Simulation summary

α-AlF3(01-12) with one added AlF3 unit, added Al atom (originally bonded to 5 F) carrying 2 C2H5 (the surface has 2 F fewer), 1.92 nm² cell; r2SCAN+rVV10 (remark: a state may be metastable); Al Bader charge: 2.45 e; total Bader charge on the ligands: -1.47 e; distance the Al atom is displaced outwards: 0.65 Å; shortest aluminum–surface bond length: 1.81 Å; no. of Al-surface bonds left: 2
uncovered amorphous Al2O3 surface, top Al atom (originally bonded to 3 O) carrying 1 HCOO (the surface has 1 H on its O atoms), surface unit cell of 1.11 nm²; r2SCAN+rVV10 (remark: one patch of a glass that a learned potential made); Al Bader charge: 2.58 e; total Bader charge on the ligands: -0.89 e; distance the Al atom is displaced outwards: 0.13 Å; shortest aluminum–surface bond length: 1.71 Å; no. of Al-surface bonds left: 3